Q: What does DFT-r2SCAN give for tetragonal Ta2MoFe6 (I41/amd, tetragonal)?
A: The largest atomic magnetic moment is 2.52 μB, the magnetic polarization J is 1.38 T, the spin polarization ratio at the Fermi energy (absolute value) is 27 % and the magnetic energy difference ΔE = E_other − E_FM (lowest-energy other order) is 138 meV per magnetic atom.

Q: What does DFT-r2SCAN give for cubic YMnCo4 (F-43m, cubic)?
A: The largest atomic magnetic moment is 3.95 μB, the magnetic polarization J is 1.40 T, the spin polarization ratio at the Fermi energy (absolute value) is 77 % and the magnetic energy difference ΔE = E_other − E_FM (lowest-energy other order) is 99 meV per magnetic atom.

Q: What does DFT-r2SCAN give for monoclinic Hf2V3MnH2 (C2/m, monoclinic)?
A: The largest atomic magnetic moment is 2.83 μB, the magnetic polarization J is 0.01 T and the spin polarization ratio at the Fermi energy (absolute value) is 24 %.

Q: What does DFT-HSE06 give for monoclinic NiTi2NbN5 (Cm, monoclinic)?
A: The largest atomic magnetic moment is 1.55 μB, the magnetic polarization J is 0.00 T and the magnetic energy difference ΔE = E_other − E_FM (lowest-energy other order) is -20 meV per magnetic atom.

Q: What does DFT-r2SCAN give for TiVN2 (C2/c)?
A: The largest atomic magnetic moment is 1.40 μB, the magnetic polarization J is 0.00 T, the spin polarization ratio at the Fermi energy (absolute value) is 0.00 % and the magnetic energy difference ΔE = E_other − E_FM (lowest-energy other order) is -195 meV per magnetic atom.

Q: What does DFT-r2SCAN give for trigonal CoPd2Te2 (P321, trigonal)?
A: The largest atomic magnetic moment is 1.80 μB, the magnetic polarization J is 0.00 T, the spin polarization ratio at the Fermi energy (absolute value) is 0.00 % and the magnetic energy difference ΔE = E_other − E_FM (lowest-energy other order) is -65.9 meV per magnetic atom.

Task: estimate the r2SCAN+U result for monoclinic LiFe21O32 (C2, monoclinic).
Answer: largest atomic magnetic moment 3.97 μB, magnetic polarization J 0.50 T and magnetic energy difference ΔE = E_other − E_FM (lowest-energy other order) -271 meV per magnetic atom

Task: estimate the DFT-r2SCAN result for hexagonal Cr4B (P63mc, hexagonal).
Answer: largest atomic magnetic moment 2.40 μB and magnetic polarization J 0.00 T

Task: estimate the r2SCAN+rVV10 result for hexagonal Cu2Ni4Se5 (P63/mmc, hexagonal).
Answer: largest atomic magnetic moment 1.17 μB

Task: estimate the DFT-r2SCAN result for monoclinic ScMn2Si (C2, monoclinic).
Answer: largest atomic magnetic moment 3.07 μB, magnetic polarization J 0.00 T, spin polarization ratio at the Fermi energy (absolute value) 0.00 % and magnetic energy difference ΔE = E_other − E_FM (lowest-energy other order) -38 meV per magnetic atom

Task: estimate the DFT-r2SCAN result for La2MoO5 (Pnma).
Answer: largest atomic magnetic moment 0.87 μB, magnetic polarization J 0.00 T and magnetic energy difference ΔE = E_other − E_FM (lowest-energy other order) -13 meV per magnetic atom

Task: estimate the DFT-r2SCAN result for trigonal Zn3AlCrN4 (P3m1, trigonal) (remark: the magnetic order is undecided).
Answer: largest atomic magnetic moment 2.58 μB, magnetic polarization J 0.36 T and magnetic energy difference ΔE = E_other − E_FM (lowest-energy other order) 0.0 meV per magnetic atom

Task: estimate the r2SCAN+rVV10 result for Y2Mn3P4 (P63/mmc).
Answer: largest atomic magnetic moment 3.64 μB, magnetic polarization J 0.47 T and spin polarization ratio at the Fermi energy (absolute value) 1 %

Q: What does r2SCAN+U give for trigonal NiGeIrO6 (P312, trigonal) (remark: the magnetic order is undecided)?
A: The largest atomic magnetic moment is 1.70 μB and the magnetic polarization J is 0.00 T.

Task: estimate the r2SCAN+rVV10 result for rhombohedral ScTi3Sb4 (R-3m, rhombohedral).
Answer: largest atomic magnetic moment 0.77 μB, magnetic polarization J 0.00 T and spin polarization ratio at the Fermi energy (absolute value) 0.00 %

Task: estimate the r2SCAN+rVV10 result for orthorhombic CuFe2GeC2O4F12 (Pmna, orthorhombic) (remark: the magnetic order is undecided).
Answer: largest atomic magnetic moment 3.98 μB, magnetic polarization J 0.04 T and magnetic energy difference ΔE = E_other − E_FM (lowest-energy other order) -78 meV per magnetic atom